{"formula": "LaBiO₄(021) surface", "sg": "C2/c", "case": "top layer half a layer of O, then O, half a layer of O and O, from the bulk band edges", "xc": "hybrid DFT (HSE06)", "E_vac − E_CBM [eV]": 4.79}
{"formula": "perovskite barium zirconium sulfide(001) surface", "case": "top layer 2 S, then S, from the bulk band edges", "xc": "hybrid DFT (HSE06)", "E_vac − E_CBM [eV]": 4.79}
{"formula": "ZrVO4", "sg": "I41/a", "case": "(112) surface, ending in O over 2 O, from the bulk band edges", "xc": "hybrid DFT (HSE06)", "E_vac − E_CBM [eV]": 4.63}
{"formula": "ternary skutterudite Rh₂Ge₃Se₃(101̄1) surface", "case": "top layer half a layer of Ge₂Se₂, then GeSe₂, Ge, 4 Rh, Ge, GeSe₂, Ge₂Se₂ and GeSe₂, from the bulk band edges", "xc": "hybrid DFT (HSE06)", "E_vac − E_CBM [eV]": 4.10}